{"formula": "unsupported 6-cation-layer slab model of the rutile (P42/mnm) GeO2 (100) surface", "case": "2×2 in-plane cell, uptake of 3 HF per face per 51 Å²", "xc": "one-shot HSE06 on r2SCAN+rVV10 orbitals and geometries", "remark": "not checked against measurements; sensitive to the arrangement of H; the k-mesh can miss a band edge", "bulk-based electron affinity of the surface with the higher vacuum level [eV]": 5.67, "χ (bulk CBM, lower-E_vac side) [eV]": 5.14}